[PBEsol] Al1 Ga1 Se3 [Cc]: average volume per atom = 25 A^3/atom
[HSE06] Fe2 In3 Ru1 [P4/mmm] (remark: doubtful): average volume per atom = 17 A^3/atom
[r2SCAN] Ni1 Ru1 W2 [Pmm2], +1% uniaxial strain along [001]: average volume per atom = 14 A^3/atom
[HSE12] Hf4FeNi [P4/mmm]: average volume per atom = 18 A^3/atom